DFT results

Li<sub>2</sub>SrBr<sub>4</sub> in C2/m / r2SCAN+rVV10 / electron effective mass 0.38 m0
Gd<sub>4</sub>N<sub>2</sub>SeS<sub>2</sub> in C2/m / DFT (r2SCAN) / electron effective mass 1.10 m0
C<sub>18</sub>H<sub>13</sub>BrSe in P-1 / r2SCAN+rVV10 / electron effective mass 12.00 m0
C<sub>13</sub>H<sub>18</sub>N<sub>2</sub>OS in Cc / r2SCAN+rVV10 / electron effective mass 15.00 m0
KNaCuSi4O10 in P-1 / DFT (r2SCAN) / electron effective mass 14.00 m0
Am(BH4)2 in Fdd2 / DFT (r2SCAN) / electron effective mass 0.55 m0
CsMnF<sub>4</sub>·2H<sub>2</sub>O in C2/c / r2SCAN+U / electron effective mass 28.00 m0
C<sub>13</sub>H<sub>18</sub>N<sub>8</sub> in P-1 / r2SCAN+rVV10 / electron effective mass 2.90 m0
TlVO2(TeO3) in Pna21 / DFT (r2SCAN) / electron effective mass 9.10 m0
NaCeCuTe<sub>3</sub> in Cmcm / r2SCAN+rVV10 / electron effective mass 49.00 m0
RbC<sub>2</sub>N<sub>3</sub> in P2<sub>1</sub>/c / DFT (r2SCAN) / electron effective mass 12.00 m0
BiAu<sub>5</sub>S<sub>4</sub> in P-1 / DFT (r2SCAN) / electron effective mass 0.35 m0
Rb<sub>3</sub>Bi<sub>3</sub>ZrS<sub>8</sub> in R-3m / r2SCAN+rVV10 / electron effective mass 0.43 m0
FrEuW2O8 in C2/c / r2SCAN+U / electron effective mass 12.00 m0
BiReO<sub>4</sub>(OH)<sub>2</sub> in P1 / DFT (r2SCAN) / electron effective mass 1.60 m0
Tm(SeO<sub>3</sub>)F in P2<sub>1</sub>/c / DFT (r2SCAN) / electron effective mass 1.60 m0